Computed values

Crystal	Symmetry	Theory	Result
Ti2Cu2In	P4/mbm	r2SCAN	number of electrons in occupied 5p states per In atom 2.7; occupied In 5p band centre relative to EF -3.19 eV
MnHf(AsO4)2	I-4m2	r2SCAN+U	number of electrons in occupied 3d states per Mn atom 5.1; Mn 3d-band center vs. VBM (occupied states) -1.70 eV; number of electrons in occupied 5d states per Hf atom 1.6; Hf 5d-band center vs. VBM (occupied states) -4.81 eV; number of electrons in occupied 4s states per As atom 0.5; As 4s-band center vs. VBM (occupied states) -9.69 eV
NiGaSn	F-43m	r2SCAN	number of electrons in occupied 3d states per Ni atom 8.9; occupied Ni 3d band centre relative to EF -2.25 eV; number of electrons in occupied 4s states per Ga atom 1.2; occupied Ga 4s band centre relative to EF -6.68 eV; number of electrons in occupied 4p states per Ga atom 2.2; occupied Ga 4p band centre relative to EF -4.00 eV
SmPtSn	Pnma	r2SCAN	number of electrons in occupied 5p states per Sn atom 2.9; occupied Sn 5p band centre relative to EF -2.95 eV
Ho2Rh3Sn5	Cmc21	r2SCAN	number of electrons in occupied 5p states per Sn atom 2.6; occupied Sn 5p band centre relative to EF -3.20 eV
Ni2IrSb6	P-31m	r2SCAN	number of electrons in occupied 3d states per Ni atom 8.9; occupied Ni 3d band centre relative to EF -2.44 eV; number of electrons in occupied 5d states per Ir atom 8.2; occupied Ir 5d band centre relative to EF -2.88 eV; number of electrons in occupied 5s states per Sb atom 1.7; occupied Sb 5s band centre relative to EF -9.34 eV
Rb3YSc2Te6	C2/m	r2SCAN+rVV10	number of electrons in occupied 4p states per Rb atom 6.0; Rb 4p-band center vs. VBM (occupied states) -11.48 eV; number of electrons in occupied 4d states per Y atom 1.8; number of electrons in occupied 3d states per Sc atom 1.6; number of electrons in occupied 5s states per Te atom 1.8; Te 5s-band center vs. VBM (occupied states) -10.28 eV
Sr2TiMoO6	C2/m	r2SCAN+U	number of electrons in occupied 3d states per Ti atom 2.0; Ti 3d-band center vs. VBM (occupied states) -4.58 eV; number of electrons in occupied 4d states per Mo atom 3.8; Mo 4d-band center vs. VBM (occupied states) -4.07 eV; number of electrons in occupied 2p states per O atom 5.1; O 2p-band center vs. VBM (occupied states) -3.70 eV
Au3SnSb2	I4/mmm	r2SCAN	number of electrons in occupied 5s states per Sb atom 1.8; occupied Sb 5s band centre relative to EF -9.27 eV; number of electrons in occupied 5p states per Sb atom 3.4; occupied Sb 5p band centre relative to EF -3.35 eV
Y6Sn2SbTe3	C2/m	r2SCAN+rVV10	number of electrons in occupied 5p states per Te atom 4.6; occupied Te 5p band centre relative to EF -4.08 eV
KBiF6	P42/mcm	r2SCAN	number of electrons in occupied 2p states per F atom 5.6; F 2p-band center vs. VBM (occupied states) -0.97 eV
BaCaVO(PO4)2	P21/c	r2SCAN+U	number of electrons in occupied 2p states per O atom 5.1; O 2p-band center vs. VBM (occupied states) -3.78 eV
thortveitite-type cadmium pyroarsenate	-	r2SCAN	number of electrons in occupied 4d states per Cd atom 9.9; Cd 4d-band center vs. VBM (occupied states) -5.83 eV; number of electrons in occupied 4s states per As atom 0.5; As 4s-band center vs. VBM (occupied states) -8.72 eV; number of electrons in occupied 4p states per As atom 1.2; As 4p-band center vs. VBM (occupied states) -4.83 eV
Rb4CuPu3O12	P1	r2SCAN+U	number of electrons in occupied 5f states per Pu atom 4.8; Pu 5f-band center vs. VBM (occupied states) -2.27 eV; number of electrons in occupied 2p states per O atom 4.6; O 2p-band center vs. VBM (occupied states) -2.73 eV
K7CaY2B15O30	R32	r2SCAN	number of electrons in occupied 3p states per K atom 6.0; K 3p-band center vs. VBM (occupied states) -11.42 eV; number of electrons in occupied 4d states per Y atom 1.1; Y 4d-band center vs. VBM (occupied states) -2.58 eV; number of electrons in occupied 2p states per B atom 1.1; B 2p-band center vs. VBM (occupied states) -4.54 eV
CsRuTeO6	Imma	r2SCAN	number of electrons in occupied 5p states per Cs atom 6.0; Cs 5p-band center vs. VBM (occupied states) -6.45 eV; number of electrons in occupied 4d states per Ru atom 5.5; Ru 4d-band center vs. VBM (occupied states) -4.28 eV; number of electrons in occupied 5s states per Te atom 0.7; Te 5s-band center vs. VBM (occupied states) -10.54 eV
Pd3CuS	P21	r2SCAN	number of electrons in occupied 4d states per Pd atom 9.3; occupied Pd 4d band centre relative to EF -2.82 eV; number of electrons in occupied 3d states per Cu atom 9.7; occupied Cu 3d band centre relative to EF -2.45 eV; number of electrons in occupied 3p states per S atom 4.4; occupied S 3p band centre relative to EF -5.63 eV
Sc5Al2Bi2	Cmce	r2SCAN	number of electrons in occupied 3d states per Sc atom 1.8; occupied Sc 3d band centre relative to EF -1.53 eV; number of electrons in occupied 3p states per Al atom 2.8; occupied Al 3p band centre relative to EF -1.80 eV; number of electrons in occupied 6s states per Bi atom 1.7; occupied Bi 6s band centre relative to EF -11.18 eV
Sr2NiRuIn4	Amm2	r2SCAN	number of electrons in occupied 5p states per In atom 2.3; occupied In 5p band centre relative to EF -2.47 eV
Mn3GeN	Cmcm	r2SCAN	number of electrons in occupied 2p states per N atom 4.4; occupied N 2p band centre relative to EF -5.27 eV
KNaPdTe2	Cmc21	r2SCAN+rVV10	number of electrons in occupied 3p states per K atom 6.0; K 3p-band center vs. VBM (occupied states) -13.94 eV; number of electrons in occupied 4d states per Pd atom 9.3; Pd 4d-band center vs. VBM (occupied states) -2.43 eV; number of electrons in occupied 5s states per Te atom 1.8; Te 5s-band center vs. VBM (occupied states) -10.65 eV
Te2SeO7	Pmn21	r2SCAN+rVV10	number of electrons in occupied 5s states per Te atom 1.5; Te 5s-band center vs. VBM (occupied states) -8.31 eV; number of electrons in occupied 5p states per Te atom 1.8; Te 5p-band center vs. VBM (occupied states) -4.91 eV; number of electrons in occupied 4p states per Se atom 1.4; Se 4p-band center vs. VBM (occupied states) -5.99 eV
C6H8Ag2N4O6S	P-1	r2SCAN+rVV10	number of electrons in occupied 4d states per Ag atom 9.9; Ag 4d-band center vs. VBM (occupied states) -1.83 eV; number of electrons in occupied 2p states per C atom 2.4; C 2p-band center vs. VBM (occupied states) -6.28 eV; number of electrons in occupied 2p states per O atom 5.0; O 2p-band center vs. VBM (occupied states) -3.66 eV
RbMnP2O7	P21/c	r2SCAN+U	number of electrons in occupied 2p states per O atom 5.1; O 2p-band center vs. VBM (occupied states) -3.26 eV
NaB6C6N12H30I	R-3	r2SCAN+rVV10	number of electrons in occupied 2p states per B atom 2.3; B 2p-band center vs. VBM (occupied states) -3.28 eV; number of electrons in occupied 2p states per C atom 2.5; C 2p-band center vs. VBM (occupied states) -4.13 eV; number of electrons in occupied 2p states per N atom 3.9; N 2p-band center vs. VBM (occupied states) -5.15 eV
C24H12B2N4O4	P-1	r2SCAN+rVV10	number of electrons in occupied 2p states per C atom 2.7; C 2p-band center vs. VBM (occupied states) -5.02 eV; number of electrons in occupied 1s states per H atom 0.7; H 1s-band center vs. VBM (occupied states) -5.74 eV; number of electrons in occupied 2p states per B atom 1.5; B 2p-band center vs. VBM (occupied states) -4.72 eV
Y2CoPt3Ge4	P-4m2	r2SCAN	number of electrons in occupied 4s states per Ge atom 1.4; occupied Ge 4s band centre relative to EF -9.43 eV; number of electrons in occupied 4p states per Ge atom 2.9; occupied Ge 4p band centre relative to EF -4.02 eV
Ti2Ir5GaB2	P4/mbm	r2SCAN	number of electrons in occupied 3d states per Ti atom 2.7; occupied Ti 3d band centre relative to EF -3.03 eV; number of electrons in occupied 5d states per Ir atom 7.9; occupied Ir 5d band centre relative to EF -4.22 eV; number of electrons in occupied 4s states per Ga atom 1.1; occupied Ga 4s band centre relative to EF -8.66 eV
Ra2Yb(BO3)2	C2/m	r2SCAN	number of electrons in occupied 2p states per O atom 5.0; occupied O 2p band centre relative to EF -6.87 eV
BaAg5Se4	Immm	r2SCAN+rVV10	number of electrons in occupied 4d states per Ag atom 9.8; occupied Ag 4d band centre relative to EF -3.84 eV; number of electrons in occupied 5p states per Ba atom 6.0; occupied Ba 5p band centre relative to EF -12.69 eV; number of electrons in occupied 4p states per Se atom 5.0; occupied Se 4p band centre relative to EF -2.78 eV
Hf5TiC5	C2/m	r2SCAN	number of electrons in occupied 5d states per Hf atom 2.8; number of electrons in occupied 3d states per Ti atom 2.6; occupied Ti 3d band centre relative to EF -2.84 eV; number of electrons in occupied 2p states per C atom 3.4; occupied C 2p band centre relative to EF -3.20 eV
CeNiZn2	Cmcm	r2SCAN	number of electrons in occupied 3d states per Zn atom 9.9; occupied Zn 3d band centre relative to EF -7.33 eV